Calculated properties

Formula; System; Theory; Remark; Result
CH3NH2* → CH3* + NH2* on Al-terminated Al3Ti(110); -; harmonic transition-state theory on RPBE//rev-vdW-DF2; -; "log10 of the forward rate coefficient in s⁻¹ at 200 °C -4.4; log10 of the forward rate coefficient in s⁻¹ at 300 °C -1.1; log10 of the forward rate coefficient in s⁻¹ at 400 °C 1.2; base-10 logarithm of the per-site reverse rate constant in s⁻¹ at 300 °C and unit coverages -7.3; log10 of the probability of reaction per surface impingement from the gas at 300 °C -13.2"
gas-phase reaction Fe(CO)4(NMe3) → Fe(CO)3(NMe3) + CO; -; a collision-limit estimate on ωB97M-V//PBE0-D3(BJ); "not checked against measurements; unsure, as CCSD(T) disagrees; a ground state's spin is unsure"; "upper bound on log10(k∞/s⁻¹) at 200 °C 9.2; upper bound on log10(k∞/s⁻¹) at 300 °C 11.0; upper bound on log10(k∞/s⁻¹) at 400 °C 12.3"
amorphous HfO2 with 6.7 OH per 100 Å² of surface; "tetrakis(ethylmethylamido)hafnium adsorbed on a full inhibitor layer of butylphosphonic acid (bound by BuPO3H2 + OH* → PC4H10O3* + H2O; 3.3 per nm²), surface cell area 1.19 nm², p = 10 Pa"; transition-state theory on HSE06-D3(BJ)//r²SCAN+rVV10; "not checked against measurements; one patch of a glass that a learned potential made; with estimated vibrations"; log10 of the equilibrium fractional coverage of the molecular (non-dissociated) precursor state at 250 °C, ignoring its reactions -9.6
layered hexagonal (held flat) GaN with B on 4.17% of the cation sites; clamped to the wurtzite phase's (0001) plane at +1% biaxial strain, one quasi-random Ga46B2N48 cell; r²SCAN+rVV10; -; "V/N_cation 22.11 Å3; c/a ratio 1.584; average in-plane normal stress, (σ1 + σ2)/2, tension positive -10.5 GPa"
interstitial H near the interface of pseudomorphic Si0.5Ge0.5 on Si(001); depth 7.4 Å in Si0.5Ge0.5 from interface 1, 1 Ge + 1 Si neighbours for q = +1, 1 Si for q = -1; r2SCAN; "one site in one model; shallow levels aren't counted"; "lowest-energy charge state with the Fermi level at the Si0.5Ge0.5 valence band edge 1 e; charge state with the lowest formation energy for EF at the CBM of Si0.5Ge0.5 -1 e"
an adlayer of atomic Si on Ni-terminated δ-Ni2Si(100) (axes b < a < c); 1.05 nm² cell; rev-vdW-DF2; "not checked against measurements; the surface itself rearranges"; average formation energy per adsorbate at a coverage of 19.1 nm⁻², relative to gas-phase SiH4 and H2 -0.28 eV
gaseous [ZnBr2]2; name: zinc dibromide dimer; binary-encounter-Bethe (BEB) theory on Hartree-Fock orbitals with an ωB97M-V threshold; not checked against measurements; "electron-impact ionisation rate coefficient for Maxwellian electrons at kT = 2 eV 4.6e-16 m³/s; electron-impact ionisation rate coefficient for Maxwellian electrons at kT = 3 eV 4.2e-15 m³/s; electron-impact ionisation rate coefficient for Maxwellian electrons at kT = 5 eV 2.8e-14 m³/s; electron-impact ionisation rate coefficient for Maxwellian electrons at kT = 10 eV 1.4e-13 m³/s"
NH3 adsorbed on Si-terminated NbSi2(10-12); -; rev-vdW-DF2; -; "change in zero-point vibrational energy (ZPVE) upon adsorption 0.11 eV; net QTAIM charge on the adsorbate 0.05 e; work function change upon adsorption at one adsorbate per 1.53 nm² -0.59 eV; highest-frequency harmonic mode of the adsorbate 3437 cm⁻¹"